{"formula": "LaBi2O4Cl", "sg": "No. 123", "case": "(001) biaxial strain, ε∥ = +1%, ε⊥ = 0", "xc": "PBEsol+D3(BJ)-ATM", "electron effective mass [m0]": 0.26}